Computed values

At the r2SCAN+rVV10 level, C16H14CdN4O2Se2 in No. 14 shows a single-crystal elastic constant C46 of 2.3 GPa. According to DFT (r2SCAN), MgNbZn6 in No. 123 has a DOS at the Fermi level of 0.48 per eV per atom. According to DFT (r2SCAN), La2TaRh3Ge4 in P-4m2 has a plasma frequency ωp of 3.32 eV, an rms Fermi velocity ⟨v_F²⟩^(1/2) of 3.49 ×10⁵ m/s, a bulk resistivity × electron mean free path of 18.2 ×10⁻¹⁶ Ω m², a minimum plasma frequency of 1.96 eV, a largest principal plasma frequency of 3.82 eV and an electrical resistivity times electron mean free path (ρ·λ) for transport along the best axis of 14.9 ×10⁻¹⁶ Ω m². According to r2SCAN+rVV10, Rb2AcUS4 in No. 10 has an effective density of states in the valence band at 300 K of 1.7e+20 cm⁻³, a ΔE to next VB (same spin) of 0.06 eV and a separation of the valence-band edges of the two spin channels of 2.73 eV.